Calculated properties

1. Os3NiLa2 (R-3m): r2SCAN meta-GGA bulk modulus 167 GPa
2. Nb2MgO4 (Pnnm): r2SCAN meta-GGA mean linear thermal expansion at 300 K in the full quasi-harmonic approximation by r2SCAN 6.7 10⁻⁶/K, share of the positive part of the expansion at 300 K that modes with a negative Grüneisen parameter cancel, by r2SCAN 0.00 %, ratio of the lattice thermal conductivity to the linear expansion at 300 K in r2SCAN 4.52 MW/m
3. Ta2AcO6 (P4/mmm): r2SCAN+rVV10 density 8.94 g/cm³, energy above competing phases 46 meV/atom, cohesive energy 7.51 eV/atom, states at Fermi level 0.34 per eV per atom
4. K2Ba7O16 (P-1), (2-10) facet: r2SCAN meta-GGA surface energy 0.39 J/m2
5. Ru2HgO6 (P-31m), temperature: 300: Boltzmann equation in PET-MAD, on a structure that the potential relaxed and DFT didn't mean lattice thermal conductivity at 300 K by the Boltzmann equation in a learned potential 3.78 W/(m K), lattice thermal conductivity in its best direction at 300 K by the Boltzmann equation in a learned potential 4.62 W/(m K), lattice thermal conductivity in its worst direction at 300 K by the Boltzmann equation in a learned potential 2.11 W/(m K), ratio of the best direction's lattice thermal conductivity to the worst's at 300 K by the Boltzmann equation in a learned potential 2.19, mean lattice thermal conductivity with one isotope of each element at 300 K by the Boltzmann equation in a learned potential 3.81 W/(m K), mean width of the phonons, as a share of their frequency, at 300 K by the Boltzmann equation in a learned potential 2.49 %
6. Bi2Mn2CaSrH2 (P3m1), (11-20) facet: r2SCAN meta-GGA surface energy 0.47 J/m2
7. Au2CaO4 (I4_1/a): r2SCANh computed least direct gap 3.01 eV, computed band gap with spin-orbit coupling 2.84 eV, density 9.15 g/cm³, energy above competing phases -218 meV/atom
8. fluorite-type Sn2Pt (Fm-3m), (331) facet: r2SCAN meta-GGA surface energy 0.65 J/m2
9. Al3SbTe3 (Amm2), (133) facet: r2SCAN+rVV10 surface energy 0.45 J/m2
10. Au4AgI5 (C222_1): HSEsol computed least direct gap 2.96 eV, computed band gap with spin-orbit coupling 2.73 eV, density 7.48 g/cm³, energy above competing phases 37 meV/atom
11. TlReO4 (I41/a): r2SCAN+rVV10 highest vibration at Γ, without the longitudinal shift 985 cm⁻¹, strongest Raman line between 120 and 400 cm⁻¹ 339 cm⁻¹, scattering efficiency of the strongest Raman line between 120 and 400 cm⁻¹ 290.1 10⁻⁹ per cm and steradian, share of the strongest Raman line between 120 and 400 cm⁻¹ in the spectrum's area 15 %, scattering efficiency of all the Raman lines between 120 and 400 cm⁻¹, longitudinal ones aside 580.8 10⁻⁹ per cm and steradian
12. Ni2CoSi6 (P-3m1), spin-orbit: if heavy: r2SCAN meta-GGA resistivity at 300 K of a square wire 8 nm wide in r2SCAN, with any correction for spin-orbit coupling 28.3 μΩ cm